DFT results

| crystal | symmetry | case | method | remark | result | lab value |
|---|---|---|---|---|---|---|
| A15 V3Ga | Pm-3n | +1.5% uniaxial strain along [001] | PET-OMat-S (machine-learned potential) | - | cell volume per atom 13.7 Å3/atom | - |
| ordered Ga0.5Al0.5N | #156 | - | GGA-PBEsol | - | Hill shear modulus 113.3 GPa; Young's modulus (Voigt–Reuss–Hill average) 285.0 GPa; elastic constant C11 363.0 GPa; elastic constant C12 132.4 GPa; elastic constant C13 98.46 GPa | - |
| Zn2HfSiO6 | #146 | - | SevenNet-l3i5 (machine-learned potential) | - | formation enthalpy -2.31 eV/atom | - |
| Mo2Ru2CN3 | #156 | - | GGA-PBE | - | formation enthalpy 0.23 eV/atom | - |
| ordered In0.4Ga0.6N | #160 | - | GFN1-xTB (tight binding) | - | Hill shear modulus 41.06 GPa; Young's modulus (Voigt–Reuss–Hill average) 106.9 GPa; elastic constant C11 145.7 GPa; elastic constant C12 60.15 GPa; elastic constant C13 56.54 GPa; elastic constant C33 171.3 GPa | - |
| MnAu2 | #139 | +0.8% equibiaxial strain in (001) | rSCAN | - | total magnetic moment per atom 1.41 Bohr magnetons per atom | unstrained MnAu2 (I4/mmm): saturation moment per atom 1.16 μB (in a saturating field, field-induced ferromagnetic state, above 20 kOe) |
| Sr2InTaO6 | #123 | - | LDA | doubtful | orientationally averaged effective hole mass (harmonic average) 0.627 m_e | - |
| Ga2AlAs3 | #156 | P3m1 configuration, 17% heteroatomic pairs | GGA-PBE | - | formation enthalpy -0.38 eV/atom | - |